Calculated properties

Task: estimate the PBEsol result for the (101) face of tetragonal niobium aluminum boride (Nb4AlB) (P4/mcc, No. 124) (7.7 Å thick).
Answer: surface energy 2.75 J/m^2